Simulation summary

Crystal & Symmetry & System & Method & Remark & Result \\
\hline
Rh & #225 & decohesion at a (111) layer of osmium atoms substituting for rhodium, Os coverage 4.0 atoms nm⁻² or 1 per 4 primitive 1×1 cells, no net cell charge, cleavage through a 2.19 Å interlayer gap & r2SCAN & r2SCAN probably overstates the clean faces' magnetism & traction at a rigid opening displacement of 0.25 Å 31.7 GPa; traction at a rigid opening displacement of 0.45 Å 37.2 GPa; traction at a rigid opening displacement of 0.65 Å 35.1 GPa; traction at a rigid opening displacement of 0.9 Å 28.8 GPa; traction at a rigid opening displacement of 1.4 Å 16.0 GPa; traction at a rigid opening displacement of 2.2 Å 5.01 GPa \\
Ru & P63/mmc & cleavage through a sheet of Ir on Ru sites in the (0001) plane, 3.95 Ir per nm² or 1 per 4 primitive cells of the plane, neutral cell, cut between atomic planes 2.13 Å apart & r2SCAN & - & traction at a rigid opening displacement of 2.2 Å 7.07 GPa \\